O dangling bond (backed by one Hf) with F in place of the O near the interface of amorphous HfO2 on monolayer WSe2, 1.3 Å from interface 1 on the amorphous HfO2 side by HSE06+D3(BJ) (remark: one site in one model; not checked against measurements) => passivation reaction energy (negative if exothermic) exchanging atoms with F2 molecules and O2 molecules (Fermi level at mid-gap of monolayer WSe2) -2.89 eV
hydroxylated ZrO2(-111) in the monoclinic phase, with 4.5 bridging OH/nm², reaction O-H* + MoCl5 → O-MoCl4* + HCl at a full inhibitor layer of butanethiol (bound by BuSH + OH* → C4H9S* + H2O; 3.0 per nm²), 1.33 nm² supercell, gas pressure 10 Pa by transition-state theory on r2SCAN+rVV10 (remark: not checked against measurements; from a constrained structure, not a true saddle; with estimated vibrations) => log10 of the prefactor of the reaction from the adsorbed state in s⁻¹ (400 °C) 13.6, log10 of the rate constant of the reaction from the adsorbed state in s⁻¹ (400 °C) -0.1
amorphous InGaZnO4 (a-InGaZnO4), Zn atom (bonded to 5 O at 1.93 to 2.25 Å), defect-free, melt-quenched sample 5 by DFT (r2SCAN) (remark: such values missed their lab check; a learned potential made the glass) => quadrupole coupling C_Q of ⁶⁷Zn -13.2 MHz, field-gradient asymmetry η 0.44
amorphous SiO2 with 4.1 OH/nm², band of the Si-O stretch of OH bonded to Si (mixed with the motion of the slab's own bonds; bend of OH bonded to Si; the lower in wavenumber of 2 such; one mode per cell) at the reacting site after the step O-H* + SiH3(NiPr2) → O-SiH3* + HNiPr2, cell area 1.5 nm² by r2SCAN+rVV10 (remark: one small patch, and a learned potential made the glass; the product may have lower forms) => mean length of the stretching bonds 1.632 Å, Cartesian force constant between the bond's two atoms (along the bond) 25.8 eV/Å², share of the named motion in the band 50 %
gaseous NiCl2(NMe3) by ωB97M-V//PBE0-D3(BJ) => energy of the broken-symmetry singlet relative to the triplet 47.6 kJ/mol
β-silicon nitride (No. 176), P replacing N, N site in a shell of 3 Si, mean radius 1.74 Å, charge states -1 and -2 with net moments of 1 μB and 0 μB respectively, the -1 state being metastable by r2SCAN + one-dimensional multiphonon theory with HSE06 coupling (remark: one charge is never the lowest (negative U); depends on where the coupling is taken; such values missed their lab check badly, and real capture can be far faster) => direct multiphonon capture cross-section at 300 K (electron capture at charge -1) 3.3e-18 cm²
surface reaction *HCl → *Cl + *H on the Ru(0001) surface already carrying 7.9 chlorine atoms per nm², surface cell area 1.02 nm² by optB88-vdW//rev-vdW-DF2 (remark: the same calculation in rev-vdW-DF2 missed its lab check on clean surfaces' barriers) => activation barrier from the adsorbed reactant 0.48 eV, reverse activation barrier from the separately adsorbed products 0.66 eV, energy of the transition state relative to the gas-phase reactant 0.27 eV
Mo(111) slab with adsorbed atomic Al by rev-vdW-DF2 (remark: this method missed its lab check) => formation energy (against Al(s)) -1.38 eV